{"compound": "monolayer MoTe2 on PdTe2", "method": "r2SCAN+rVV10 with HSE06 band edges", "remark": "this method failed a lab check: a barrier's change between two contacts, against spectra", "n-SBH [eV]": 0.833, "p-SBH [eV]": 0.542}